First-principles data

Compound & Space group & Functional & Result \\
\hline
Cu2ZnAl & Pmm2 & r2SCAN meta-GGA & Cu 3d projected DOS at the Fermi level (states/eV per Cu atom) 0.068; Zn 3d projected DOS at the Fermi level (states/eV per Zn atom) 0.008; Al 3p projected DOS at the Fermi level (states/eV per Al atom) 0.27 \\
LuCuSi & P63/mmc & r2SCAN meta-GGA & Lu 5d projected DOS at the Fermi level (states/eV per Lu atom) 0.63; Lu 4f projected DOS at the Fermi level (states/eV per Lu atom) 0.002; Cu 3d projected DOS at the Fermi level (states/eV per Cu atom) 0.083; Si 3p projected DOS at the Fermi level (states/eV per Si atom) 0.17 \\
Sc$_{2}$Pt$_{2}$Al$_{3}$Si & Cm & r2SCAN meta-GGA & Sc 3d projected DOS at the Fermi level (states/eV per Sc atom) 0.46; Pt 5d projected DOS at the Fermi level (states/eV per Pt atom) 0.099; Al 3p projected DOS at the Fermi level (states/eV per Al atom) 0.16; Si 3p projected DOS at the Fermi level (states/eV per Si atom) 0.12 \\
Yb$_{4}$Os$_{6}$O$_{19}$ & I23 & r2SCAN meta-GGA & Yb 5d projected DOS at the Fermi level (states/eV per Yb atom) 0.051; Yb 4f projected DOS at the Fermi level (states/eV per Yb atom) 4.50; Os 5d projected DOS at the Fermi level (states/eV per Os atom) 0.48; O 2p projected DOS at the Fermi level (states/eV per O atom) 0.15 \\
ScRhCuZn & I-4m2 & r2SCAN meta-GGA & Sc 3d projected DOS at the Fermi level (states/eV per Sc atom) 0.68; Rh 4d projected DOS at the Fermi level (states/eV per Rh atom) 0.26; Cu 3d projected DOS at the Fermi level (states/eV per Cu atom) 0.059; Zn 3d projected DOS at the Fermi level (states/eV per Zn atom) 0.011 \\
AgZn$_{2}$ & C2/m & r2SCAN meta-GGA & Ag 4d projected DOS at the Fermi level (states/eV per Ag atom) 0.037; Zn 3d projected DOS at the Fermi level (states/eV per Zn atom) 0.005 \\
Zr$_{2}$NiSi & P2$_{1}$/m & r2SCAN meta-GGA & Zr 4d projected DOS at the Fermi level (states/eV per Zr atom) 1.03; Ni 3d projected DOS at the Fermi level (states/eV per Ni atom) 0.53; Si 3p projected DOS at the Fermi level (states/eV per Si atom) 0.28 \\
Fe$_{4}$CoGa$_{2}$ & R-3m & r2SCAN meta-GGA & Fe 3d projected DOS at the Fermi level (states/eV per Fe atom) 0.56; Co 3d projected DOS at the Fermi level (states/eV per Co atom) 1.13; Ga 4s projected DOS at the Fermi level (states/eV per Ga atom) 0.046; Ga 4p projected DOS at the Fermi level (states/eV per Ga atom) 0.21 \\